Calculated properties

pseudomorphic Rh on Mo(110) by RPBE (remark: the same calculation in r2SCAN+rVV10 missed its lab check on wetting) => wetting energy per atom for monolayer 1 (relative to unstrained bulk metal, negative if wetting is favorable) -0.65 eV, ΔE per atom for adding monolayer 2 from unstrained bulk metal 0.44 eV, ΔE per atom for adding monolayer 3 from unstrained bulk metal 0.17 eV, energy per unit area to cover the bare substrate with one monolayer taken from the bulk metal -1.45 J/m², Eb(1 ML) = (E_slab + N E_atom − EML/slab)/N 5.63 eV, E_buried − E_overlayer per film atom, for the first monolayer under the top substrate layer 0.70 eV
w-GaN:Gd with Gd at 33.3% of cation sites, (0001) film at 0% biaxial strain, one quasi-random Ga32Gd16N48 cell by HSE06 on r2SCAN+rVV10 geometries (remark: this method missed its lab check; 4f levels left out) => calculated energy band gap (counting any defect levels) 2.9 eV
P6₃mc phase of GaN with 2.08% of its gallium atoms replaced by tin (9.2×10²⁰ cm⁻³), periodic array of neutral dopants, at the undoped r2SCAN lattice, no spin-orbit coupling by LAK on r2SCAN geometries (remark: not checked against measurements) => impurity potential seen by electrons 1.21 eV from EC at a crystal momentum transfer of 0.61 Å⁻¹ (rms matrix element × V_cell) 160 eV Å³
unimolecular gas-phase decomposition of Mo(CO)3(PF3) to Mo(CO)2(PF3) + CO by r2SCAN-D4//ωB97X-D3(BJ) (remark: not checked against measurements) => bond dissociation energy (BDE) at 0 K 1.75 eV
Sn substituting for Si at the Σ11 (113)[1-10] symmetric tilt grain boundary in fluorite CoSi2, 1.07 solute atoms per nm² by PBEsol + Landauer transport (remark: the same calculation in r2SCAN missed its lab check on pure metals' clean boundaries; may not be converged) => excess specific resistance relative to the clean boundary -0.010 fΩ m², RA 1.86 fΩ m², mean probability of electron backscattering at the interface 60.1 %, Landauer conductance per unit cross-sectional area 0.3234 ×10¹⁵ S/m²
BuOH adsorbed on hydroxylated monoclinic HfO2(-111), with 2.3 terminal OH and 2.3 bridging OH per nm², coverage 0.76 per nm², intact by r2SCAN+rVV10 => closest bonding distance of adsorbate O to surface Hf 2.26 Å, shortest H···acceptor distance in an O-H···O hydrogen bond from the adsorbate 1.65 Å, largest O-H bond length change, adsorbed minus free molecule 0.044 Å
an isolated pair of neutral Ni and Rb atoms, lowest electronic state found, classical scattering by the repulsive part of the potential, by centre-of-mass energy by scalar-relativistic CCSD(T) (remark: not checked against measurements; less sure, as one determinant describes the pair poorly) => transport cross-section σtr at E = 100 eV 3.69 Å², transport cross-section σtr at E = 300 eV 2.35 Å², transport cross-section σtr at E = 1000 eV 1.34 Å², transport cross-section σtr at E = 3000 eV 0.692 Å²
a 4-atom W cluster on TiN(111), with a full layer of NH in the places of the next N, lowest form found, unreacted with the surface by r2SCAN+rVV10 (remark: this method missed its lab check; a larger cell may hold a lower, longer shape; rests on an intact structure that is metastable against reacting with the surface; an idealized termination) => Eb/n relative to isolated adatoms (positive = attractive) 1.17 eV, detachment energy of one atom to an isolated adatom 2.54 eV, formation energy per atom relative to the bulk metal 3.07 eV, binding energy per atom relative to free atoms (positive = bound) 5.28 eV, energy to split into supported clusters of 2 and 2 atoms 3.02 eV
reaction cyclo[C(CH2CH3)(SiI2)CHCHCHCH]* → cyclo[C(CH2CH3)(SiI)CHCHCHCH]* + I* on Si-terminated NiSi2(111) by harmonic transition-state theory on RPBE//rev-vdW-DF2 => log10 k_fwd (s⁻¹) at 200 °C 7.8, log10 k_fwd (s⁻¹) at 300 °C 8.7, log10 k_fwd (s⁻¹) at 400 °C 9.3, log10 kb (s⁻¹ per site, unit coverages) at 300 °C 2.3
methylated amorphous SiO2 (a model of SiOCH), with 2.8 Si-CH3 and 1.4 OH per nm², (diethylamino)trimethylsilane adsorbed, 1.45 nm² cell by rev-vdW-DF2//r2SCAN+rVV10 (remark: not checked against measurements; one patch of a glass that a learned potential made; the slab may have a lower form) => E_ads of the molecule (negative = bound) -0.82 eV
4H-SiC [P6_3mc], C self-interstitial complexed with a Si-on-C antisite, 4H polytype, charge 0, C1 symmetry, local vibrational mode: the 3rd highest of 3, mostly of atoms other than the defect's C, in a phonon gap by r²SCAN (remark: its lab check passed, but had no case like this) => change in harmonic wavenumber when one silicon-28 atom 1.85 Å from the defect's carbon is replaced by silicon-30 -9.9 cm^-1
a-In–Ga–Zn–O with cation ratio In:Ga:Zn = 4:1:1, O atom (bonded to 1 In, 1 Ga and 1 Zn; 3.54 Å from the defect) at interstitial H (charge +1; as a hydroxyl; nearest metals In at 2.3 Å, In at 2.6 Å, Zn at 2.6 Å, In at 2.6 Å and In at 2.8 Å) by r²SCAN (remark: such values missed their lab check; a learned potential made the glass) => NQCC C_Q for ¹⁷O 3.96 MHz, electric field gradient asymmetry parameter 0.56
O vacancy near the amorphous HfO2/amorphous In3GaZn2O8 interface, 0.5 Å into the amorphous In3GaZn2O8 from interface 2 by HISS (remark: one site in one model; shallow levels aren't counted; the defect moves or rebonds away from this site; a lower structure may be missing) => most stable charge state over the full EF range of the a-In3GaZn2O8 bandgap 2 e
*HCO → *CH + *O on CHC*-precovered Rh(111), 4.0 CHC* nm⁻², 1.01 nm² cell by optB88-vdW//rev-vdW-DF2 (remark: the same calculation in rev-vdW-DF2 missed its lab check on clean surfaces' barriers; the surface itself rearranges; counts from the reactant's rearranged layer) => Ea of the reverse step, with the products adsorbed apart as the reference 1.92 eV, difference in gas-referenced transition-state energy between the covered and clean surfaces (covered − clean) 0.41 eV
GaN in the wurtzite structure, (0001) film at -3% biaxial strain by r2SCAN+rVV10 (remark: not checked against measurements) => open-circuit LA velocity along c, vL^D 8.60 km/s
w-GaN:B with B at 8.33% of cation sites, (0001) film at +3% biaxial strain, one quasi-random Ga44B4N48 cell, single domain by r²SCAN (remark: not checked against measurements) => piezoelectric stress constant e33 1.03 C/m², piezoelectric stress constant e31 -0.05 C/m², piezoelectric stress constant e15 0.01 C/m², effective e31 of a clamped film -0.30 C/m²
bare Si0.5Ge0.5(100) slab whose surface dimers are buckled with p(2×2) periodicity, reaction SiH4 → SiH3* + H*, 1.22 nm² cell, gas at 10 Pa by transition-state theory on r2SCAN+rVV10 (remark: this method missed its lab check on sticking probabilities; a lower path may exist; one random arrangement of the alloy) => kB T² d ln k/dT for the reaction from the adsorbed state at 250 °C 0.38 eV, log10 of the pre-exponential factor for the reaction from the adsorbed state in s⁻¹ at 250 °C 12.1, log10 of the rate constant from the adsorbed state in s⁻¹ at 250 °C 8.4, log10 of the rate constant of the reverse reaction in s⁻¹ at 250 °C -5.5, log10 of the reactive sticking probability at 250 °C -3.0
reaction Ru(EtCp)2* + H* → Ru(EtCp)* + EtCpH* on Al-terminated RuAl(100), EtCpH: 1-ethylcyclopentadiene by RPBE//rev-vdW-DF2 (remark: this method puts whole depositions too far uphill) => reaction energy for separately adsorbed reactants and products -1.22 eV
a-In–Ga–Zn–O with cation ratio In:Ga:Zn = 1:4:1, O atom (bonded to 1 In and 2 Ga; 3.85 Å from the defect) at an O vacancy holding one H (charge -1; as H on metal; the missing O was bonded to 1 In and 2 Ga; nearest metals Ga at 1.5 Å, In at 1.6 Å, Ga at 2.3 Å, Ga at 3.3 Å and Zn at 3.6 Å) by r²SCAN (remark: such values missed their lab check; a learned potential made the glass; metals trap two of the electrons, and in HSE06 such forms are almost never as stable as charge +1) => NQCC C_Q for ¹⁷O 6.98 MHz, electric field gradient asymmetry parameter 0.14
gaseous VI3 by ωB97M-V//PBE0-D3(BJ) => spin-state splitting EBS-singlet − E_triplet 43.7 kJ mol⁻¹
Cu2O(100) with bridging OH at an areal density of 5.6/nm², standing in for copper's native oxide, reaction O-H* + MoO2Br2 → O-MoO2Br* + HBr, 1.43 nm² cell, gas at 10 Pa by transition-state theory on r2SCAN+rVV10 (remark: this method missed its lab check on sticking probabilities; the path was followed in a higher electronic state) => log10 of the rate constant of the reverse reaction in s⁻¹ at 250 °C 7.9, log10 of the reactive sticking probability at 250 °C 0.0
amorphous Ga-Zn oxide (Ga:Zn = 1:5), Zn atom (neighbours O at 1.86, 1.88 and 1.92 Å; nearest metal Ga at 2.72 Å; 2.29 Å from the defect) at an O vacancy (charge +1; the missing O was bonded to 1 Ga and 3 Zn; nearest metals Ga at 1.8 Å, Zn at 2.3 Å, Zn at 2.3 Å, Zn at 2.4 Å and Zn at 3.5 Å) by HSE06 on r2SCAN geometries (remark: a learned potential made the glass; this form is never the stable one in HSE06) => l = 0 component of the spin population in the atom's PAW augmentation sphere 0.000 electrons, on-site p spin magnetisation within the PAW radius 0.007 electrons, net spin of d character in the atom's projector augmented-wave sphere 0.009 electrons
interstitial Mo atom in a-SiO2 with an OH:Si ratio of 1:6, charge +1, mean over cells by PBEsol on r2SCAN geometries (remark: not checked against measurements; the glass is a bond-switching model; a lower path may be missing; a saddle is unconfirmed) => Em (10 Å, from lowest-energy site) 3.11 eV
lanthanum- and titanium-doped Pca2_1 HfO2 with the two dopants on 12.5% and 6.25% of the cation sites respectively and 3.12% of the O sites vacant for charge compensation, stress-free, one quasi-random Hf26La4Ti2O62 cell by r2SCAN+rVV10 (remark: the polar phase is strongly distorted) => effective coordination number of O 3.1, mean bond length around O 2.120 Å
the reaction Ru(acac)2(CO)2(g) + 18 N2O(g) → Ru(s) + 12 CO2(g) + 7 H2(g) + 18 N2(g), acac: acetylacetonate by CCSD(T) with measured sublimation enthalpies => ΔH_rxn(298 K) -53.45 eV
monoclinic (P21/c) ZrO2 with Cr on 6.25% of the cation sites and compensating vacancies on 1.56% of the O sites, stress-free, one quasi-random Zr30Cr2O63 cell by r2SCAN+rVV10 (remark: not checked against measurements) => min(apc, bpc, cpc) 5.130 Å, length of the middle pseudocubic axis 5.188 Å, longest pseudocubic lattice constant 5.315 Å
an isolated pair of neutral Al and Sb atoms, lowest electronic state found, relative to the separate atoms by scalar-relativistic LDA (remark: not checked against measurements; the basis may hold a barely bound electron too tightly) => pair potential V(r) at r = 0.4 Å 2339.2 eV
gas-phase reaction GaMe2(iPr-amd) → GaMe2 + iPr-amd, iPr-amd: N,N'-diisopropylacetamidinato by ωB97M(2)//PBE0-D3(BJ) (remark: not checked against measurements) => bond dissociation energy at 298 K (as an enthalpy) 425.7 kJ mol⁻¹
monoclinic P21/c HfO2 with 3.12% cation-site Ca doping and 1.56% of O sites vacant for charge compensation, clamped to the polar phase's (001) plane at -3% biaxial strain, in its own lowest orientation, one quasi-random Hf31CaO63 cell by r2SCAN+rVV10 => monoclinic angle β 97.7 deg, volume per cation 33.03 Å³, (σxx + σyy)/2 with z along the plane normal, tensile positive -14.7 GPa
a-InGaZnO4 obtained at a quenching rate of 3 K ps⁻¹, Zn atom (bonded to 4 O; 3.93 Å from the defect) at an O vacancy (charge +2; the missing O was bonded to 3 In; nearest metals In at 2.2 Å, In at 2.3 Å, In at 2.4 Å, Zn at 2.8 Å and Ga at 3.4 Å) by r²SCAN (remark: such values missed their lab check; a learned potential made the glass; includes a lasting rearrangement of the glass) => ⁶⁷Zn NQCC (C_Q) 25.5 MHz, electric field gradient asymmetry parameter 0.47
a shorted capacitor of wurtzite Al0.67Sc0.33N (0001) between Pt(111) electrodes, 8 cation planes thick, ordered alloy with zigzag chains of the rarer cation, fcc Pt strained to fit the film, abrupt single-domain model, with Si in place of all the outermost cations at its top interface by LDA on r2SCAN+rVV10 geometries (remark: not checked against measurements; an electrode reconstructed) => difference in electron barrier height averaged over both contacts (upward minus downward polarisation) 0.15 eV, energy per unit area for upward polarization relative to downward 0.54 J/m²
homogeneous gas reaction MoOF4 + SiH2Cl2 → Mo(SiH2ClO)ClF4 (addition route) by transition-state theory with Eckart tunneling on PBE0-D3(BJ)//ωB97X-D3(BJ) (remark: not checked against measurements; may be far slower at low pressure) => log10 of the high-pressure-limit rate constant (cm³ molecule⁻¹ s⁻¹) at 100 °C -30.4, log10 of the high-pressure-limit rate constant (cm³ molecule⁻¹ s⁻¹) at 200 °C -27.1, log10 of the high-pressure-limit rate constant (cm³ molecule⁻¹ s⁻¹) at 300 °C -24.9, log10 of the high-pressure-limit rate constant (cm³ molecule⁻¹ s⁻¹) at 400 °C -23.4